* orthorhombic Sc3SiS2 (Immm, #71), neutral silicon-on-sulfur antisite (Si_S), supercell of 30 atoms: SOGGA density of electronic states g(E) within roughly 0.4 eV on either side of the Fermi level 0.284 states/eV per atom
* Pt5SiBi (P4/mmm): optB86b-vdW (remark: doubtful: the average over energy may be far from the value at the Fermi level itself, and can even change the other way) density of electronic states g(E) within roughly 0.4 eV on either side of the Fermi level 0.444 states/eV per atom
* tetragonal CoMoVTi (P4mm, #99): r²SCAN density of electronic states g(E) within roughly 0.4 eV on either side of the Fermi level 0.922 states/eV per atom
* antiperovskite Co4N, zinc on the cobalt site (Zn_Co) (12-fold site), site fraction 1/32: LDA density of electronic states g(E) within roughly 0.4 eV on either side of the Fermi level 1.220 states/eV per atom, spin polarization near the Fermi level -59.35 %, cell spin magnetic moment 44.19 μ_B, max. atomic spin moment m_s 1.863 μ_B
* trigonal NbTi4HfN6 (P3m1, #156), tin on the titanium site (Sn_Ti) (site 1 of 4), site fraction 1/16: PBEsol density of electronic states g(E) within roughly 0.4 eV on either side of the Fermi level 0.421 states/eV per atom
* rhombohedral Ni2Ru6Sc3Y (R3m, #160): r²SCAN density of electronic states g(E) within roughly 0.4 eV on either side of the Fermi level 0.786 states/eV per atom, mixing energy relative to Sc2Ru3Ni and Y2Ru3Ni in the R-3m structure 6.444 meV per atom
* full-Heusler Fe2MnSi, zinc on the manganese site (Zn_Mn), 12.5% Zn doping: r²SCAN (remark: doubtful) density of electronic states g(E) within roughly 0.4 eV on either side of the Fermi level 0.551 states/eV per atom, spin polarization near the Fermi level 69.57 %, cell spin magnetic moment 19.01 μ_B, max. atomic spin moment m_s 2.947 μ_B
* tetragonal MoW4Ta3 (P4/mmm, #123), zirconium on the tantalum site (Zr_Ta) (site 2 of 2), site fraction 1/12: HSE06 density of electronic states g(E) within roughly 0.4 eV on either side of the Fermi level 0.511 states/eV per atom
* tetragonal Cu9Pd2Pt (P4/mmm, #123), neutral copper-site vacancy (V_Cu) (site 2 of 4), supercell of 48 atoms: PBEsol density of electronic states g(E) within roughly 0.4 eV on either side of the Fermi level 0.435 states/eV per atom
* orthorhombic AlGaSb2 (C222, #21), silicon on the antimony site (Si_Sb), site fraction 1/16: r²SCAN density of electronic states g(E) within roughly 0.4 eV on either side of the Fermi level 0.328 states/eV per atom
* cubic AlMn (Pm-3m, #221): r²SCAN density of electronic states g(E) within roughly 0.4 eV on either side of the Fermi level 0.511 states/eV per atom, spin polarization near the Fermi level -37.23 %, max. atomic spin moment m_s 3.327 μ_B; vs expt.: AlMn (τ, P4/mmm): ordered moment = 1.94 μB (for Mn)
* orthorhombic AgCa2 (Pnma, #62), neutral calcium-on-silver antisite (Ca_Ag), supercell of 24 atoms: HSE06 density of electronic states g(E) within roughly 0.4 eV on either side of the Fermi level 0.696 states/eV per atom
* tetragonal Pt2YB2C (I4/mmm, #139), neutral carbon-site vacancy (V_C), supercell of 30 atoms: r²SCAN density of electronic states g(E) within roughly 0.4 eV on either side of the Fermi level 0.304 states/eV per atom
* BaPtBi (P-6m2), neutral Pt-on-Bi antisite, 24-atom cell: r²SCAN density of electronic states g(E) within roughly 0.4 eV on either side of the Fermi level 0.632 states/eV per atom
* tetragonal InSrN (P4/nmm, #129): vdW-DF-C09 density of electronic states g(E) within roughly 0.4 eV on either side of the Fermi level 0.166 states/eV per atom
* orthorhombic Ga4Zn3ScLa2 (C222, #21), gold on the zinc site (Au_Zn) (4-fold site), site fraction 1/9: PBEsol density of electronic states g(E) within roughly 0.4 eV on either side of the Fermi level 0.467 states/eV per atom